Calculations on the (110) surface of zircon-type LuPO4 (I41/amd) (9.6 Å film) with PBEsol yield a mean distance to the nearest neighbour of 1.663 Å, a distance between the film's outermost nuclei of 9.032 Å and a shortest distance between two atoms of 1.539 Å.
Calculations on body-centered cubic Mo(110) surface (8.9 Å slab) with PBEsol yield a mean distance to the nearest neighbour of 2.635 Å, a distance between the film's outermost nuclei of 6.468 Å and a shortest distance between two atoms of 2.635 Å.
With r2SCAN, we obtain for CaPtGa(010) surface (Pnma, No. 62) (4.4 Å slab) a mean distance to the nearest neighbour of 2.572 Å, a distance between the film's outermost nuclei of 2.572 Å and a shortest distance between two atoms of 2.412 Å.
Calculations on a freestanding sheet of BiSbTe3 (P2/m, No. 10) (2 ML) with PBE+D3(BJ) yield a mean distance to the nearest neighbour of 3.044 Å, a height between the outermost atoms of 17.59 Å and a mean spacing of the layers of 10.08 Å.
Calculations on a slab model of the (001) surface of IrCoSi2 (thickness ≈ 9 Å, Pt substituted for the outermost Ir) with PBE yield a mean distance to the nearest neighbour of 2.369 Å, a height between the outermost atoms of 7.631 Å and a distance from a replaced site to the nearest atom of the rest of the film of 2.397 Å.
Calculations on CoFe(110) surface (Pm-3m, No. 221) (6.0 Å slab) with PBEsol yield a mean distance to the nearest neighbour of 2.386 Å, a distance between the film's outermost nuclei of 3.989 Å and a shortest distance between two atoms of 2.348 Å.
With r2SCAN, we obtain for fcc Ir(110) surface (Fm-3m, No. 225) (8.1 Å slab) a mean distance to the nearest neighbour of 2.609 Å, a distance between the film's outermost nuclei of 6.521 Å and a shortest distance between two atoms of 2.592 Å.
Calculations on NaCl-type BaO(110) surface (7.9 Å slab) with PBE yield a mean distance to the nearest neighbour of 2.519 Å, a distance between the film's outermost nuclei of 5.940 Å and a shortest distance between two atoms of 2.512 Å.
With PBEsol, we obtain for Cu2CdSnO4(010) surface (C2/m, No. 12) (6.5 Å slab) a mean distance to the nearest neighbour of 1.905 Å, a distance between the film's outermost nuclei of 5.142 Å and a shortest distance between two atoms of 1.807 Å.
With PBEsol, we obtain for hcp Ag(10-10) surface (P6_3/mmc, No. 194) (4.9 Å slab) a mean distance to the nearest neighbour of 2.818 Å, a distance between the film's outermost nuclei of 3.075 Å and a shortest distance between two atoms of 2.818 Å.
Calculations on ordered W0.5Mo0.5C(11-20) surface (P-6m2, No. 187) (7.2 Å slab) with r2SCAN yield a mean distance to the nearest neighbour of 2.117 Å, a distance between the film's outermost nuclei of 5.639 Å and a shortest distance between two atoms of 2.034 Å.
With r2SCAN+D3(BJ), we obtain for a freestanding sheet of rhombohedral MoS2 (2 ML) a mean distance to the nearest neighbour of 2.401 Å, a height between the outermost atoms of 9.278 Å and a mean spacing of the layers of 6.169 Å.
With PBEsol, we obtain for KCuS2(100) surface (Cmcm, No. 63) (13.5 Å slab) a mean distance to the nearest neighbour of 2.414 Å, a distance between the film's outermost nuclei of 10.86 Å and a shortest distance between two atoms of 2.177 Å.
With PBEsol, we obtain for Li2VAlO4(100) surface (Pmmn, No. 59) (6.1 Å slab) a mean distance to the nearest neighbour of 1.842 Å, a distance between the film's outermost nuclei of 4.338 Å and a shortest distance between two atoms of 1.756 Å.
With PBE, we obtain for the (100) surface of Pb4S3Te (C2/m) (14.2 Å film) a mean distance to the nearest neighbour of 2.804 Å, a distance between the film's outermost nuclei of 14.06 Å and a shortest distance between two atoms of 2.617 Å.
Calculations on ordered Cd0.25Zn0.75O(010) surface (Cm, No. 8) (6.6 Å slab) with PBEsol yield a mean distance to the nearest neighbour of 1.934 Å, a distance between the film's outermost nuclei of 5.338 Å and a shortest distance between two atoms of 1.861 Å.
Calculations on AgCl(10-10) surface (P6_3mc, No. 186) (14.6 Å slab) with PBEsol yield a mean distance to the nearest neighbour of 2.493 Å, a distance between the film's outermost nuclei of 11.84 Å and a shortest distance between two atoms of 2.449 Å.
With PBE, we obtain for HfGeO4(100) surface (I-4m2, No. 119) (5.8 Å slab) a mean distance to the nearest neighbour of 1.873 Å, a distance between the film's outermost nuclei of 4.665 Å and a shortest distance between two atoms of 1.754 Å.
With PBE, we obtain for Cs2ZrPAs(100) surface (Immm, No. 71) (5.2 Å slab) a mean distance to the nearest neighbour of 2.891 Å, a distance between the film's outermost nuclei of 4.357 Å and a shortest distance between two atoms of 2.353 Å.
With PBE+D3(BJ), we obtain for a sheet of Zn2PBr (R3m) (1 layer) a mean distance to the nearest neighbour of 2.366 Å, a height between the outermost atoms of 3.632 Å and a lattice constant a of 3.980 Å.
With PBE, we obtain for HfZr2CN2(001) surface (Immm, No. 71) (4.9 Å slab) a mean distance to the nearest neighbour of 2.235 Å, a distance between the film's outermost nuclei of 3.072 Å and a shortest distance between two atoms of 2.229 Å.
With PBEsol, we obtain for a slab model of the (010) surface of ordered Hf0.5Zr0.5O2 (thickness ≈ 10 Å, indices referred to the ordered cell, S substituted for the outermost O) a mean distance to the nearest neighbour of 2.169 Å, a height between the outermost atoms of 9.926 Å and a distance from a replaced site to the nearest atom of the rest of the film of 2.595 Å.
Calculations on CaV2O6(110) surface (C2/m, No. 12) (6.8 Å slab) with PBEsol yield a mean distance to the nearest neighbour of 1.752 Å, a distance between the film's outermost nuclei of 5.928 Å and a shortest distance between two atoms of 1.638 Å.
With PBE, we obtain for the (001) surface of η-AuSn4 (Ccce) (6.6 Å film) a mean distance to the nearest neighbour of 2.742 Å, a distance between the film's outermost nuclei of 4.800 Å and a shortest distance between two atoms of 2.725 Å.
With PBE, we obtain for the (100) surface of Hg5Se2Te3 (C2) (15.4 Å film) a mean distance to the nearest neighbour of 2.670 Å, a distance between the film's outermost nuclei of 14.91 Å and a shortest distance between two atoms of 2.457 Å.
With LDA, we obtain for Ca2Au2Pb(100) surface (P4/mbm, No. 127) (11.7 Å slab) a mean distance to the nearest neighbour of 2.889 Å, a distance between the film's outermost nuclei of 10.09 Å and a shortest distance between two atoms of 2.795 Å.
Calculations on the (100) surface of CrB-type YSi (Cmcm) (6.4 Å film) with PBE yield a mean distance to the nearest neighbour of 2.685 Å, a distance between the film's outermost nuclei of 4.274 Å and a shortest distance between two atoms of 2.406 Å.
With PBE+D3(BJ), we obtain for a freestanding sheet of TlGaGe2Te2 (R3m, No. 160) (thickness 1 layer) a mean distance to the nearest neighbour of 2.613 Å, a height between the outermost atoms of 8.714 Å and a lattice constant a of 4.156 Å.
With LDA, we obtain for a freestanding sheet of CrWMo2As4I4 a mean distance to the nearest neighbour of 2.571 Å, a height between the outermost atoms of 10.08 Å, a lattice constant a of 3.360 Å, a lattice constant b of 6.054 Å, a mean distance from W to its 8 nearest neighbours of 2.677 Å and a mean distance from Cr to its 8 nearest neighbours of 2.614 Å.
With PBEsol, we obtain for LaMn2Ge2(101) surface (I4/mmm, No. 139) (11.3 Å slab) a mean distance to the nearest neighbour of 2.523 Å, a distance between the film's outermost nuclei of 10.29 Å and a shortest distance between two atoms of 2.366 Å.
Calculations on In3PAsSb(010) surface (Imm2, No. 44) (6.6 Å slab) with r2SCAN yield a mean distance to the nearest neighbour of 2.636 Å, a distance between the film's outermost nuclei of 5.199 Å and a shortest distance between two atoms of 2.561 Å.
Calculations on TiCd(100) surface (P4/nmm, No. 129) (10.0 Å slab) with PBEsol yield a mean distance to the nearest neighbour of 2.762 Å, a distance between the film's outermost nuclei of 8.793 Å and a shortest distance between two atoms of 2.626 Å.